Simulation summary

[WC] wurtzite AlAs (P6_3mc, #186): ΔE relative to the ZB phase = 5.19 meV atom⁻¹